DFT results

compound; symmetry; system; method; remark; result
Li₃Y₂InF₁₂; I4₁/a; -; DFT (r2SCAN); -; volume per atom 11.6 Å3/atom
Bi₂Sb₂TeSe₅; P1̄; -; r2SCAN+rVV10; -; volume per atom 30.4 Å3/atom
TiNbNi₂; P3̄m1; -; DFT (r2SCAN); -; volume per atom 13.6 Å3/atom
Ca₂YP; P4/nmm; -; r2SCAN+rVV10; -; volume per atom 33.1 Å3/atom
Ag₂TiWO₆; Imma; spin-unpolarized; DFT (r2SCAN); -; enthalpy of formation -1.90 eV/atom
Tb4Fe2Ni2C4H; P42/mmc; -; DFT (r2SCAN); -; "modulus of rigidity 63 GPa; E 163 GPa"
Mn₂IrO₆; P4̄2₁m; -; r2SCAN+U; the magnetic order is undecided; "max. atomic moment 2.58 μB; magnetization 0.01 T; Fermi-level spin polarization magnitude 1 %; min(E_non-FM) − EFM -14 meV per magnetic atom"
Y₂ScZrO₅N; P1; -; DFT (r2SCAN); -; "modulus of rigidity 77 GPa; E 200 GPa"
BaSO₄ (021) surface; Cmcm; -; DFT (r2SCAN); perhaps lowered by a distortion; surface energy 0.34 J/m2
Cu₂Au₂TiO₄; P2₁; -; r2SCAN+U; -; "density 9.52 g/cm3; energy relative to competing phases 95 meV atom⁻¹; DOS at EF 0.10 per eV per atom"
ZnMn2WO6; R3; -; r2SCAN+U+rVV10; -; "modulus of rigidity 42.8 GPa; E 117 GPa"
cubic perovskite SrCoO₃ (221) surface; -; -; DFT (r2SCAN); -; surface energy 1.01 J/m2